Calculated properties

Q: What does LDA give for orthorhombic PdAuCuIn (Pmmm) (remark: doubtful: it includes the strain energy of another functional's geometry)?
A: The E_f is -0.3 eV atom⁻¹.

Task: estimate the SCAN+rVV10 result for monoclinic Pb5SnTe6 (C2/m).
Answer: E_f -0.3 eV atom⁻¹

Task: estimate the r2SCAN result for Mg2InN (R-3m).
Answer: E_f -0.6 eV atom⁻¹

Q: What does PBEsol give for orthorhombic SbNbO4 (Cmc2_1)?
A: The E_f is -2.1 eV atom⁻¹.

Q: What does RPA@r2SCAN give for cubic SnC7 (P-43m)?
A: The E_f is 1.3 eV atom⁻¹.

Task: estimate the optB88-vdW result for monoclinic K6H4IBr (C2/m).
Answer: E_f -0.9 eV atom⁻¹

Q: What does r2SCAN give for orthorhombic KBaTi2O6 (Pmm2)?
A: The E_f is -2.9 eV atom⁻¹.

Task: estimate the PBEsol result for triclinic Mg2Hg4Se3S3 (P1).
Answer: E_f -0.6 eV atom⁻¹